triclinic HgInBr4 in P-1 by HSE06+D3(BJ) (remark: doubtful: it includes the strain energy of another functional's geometry) => formation energy -0.9 eV per atom
tetragonal Au2GaAsSe4 in I-4, on the lattice of Ag2GaAsSe4 by PBE0-1/3 => onset of strong absorption (10 per μm) 2.527 eV, reflectance at 589 nm 33.82 %, refractive index at 589 nm 3.779, extinction coefficient at 589 nm 0.000, refractive index at 193 nm 2.259, extinction coefficient at 193 nm 1.299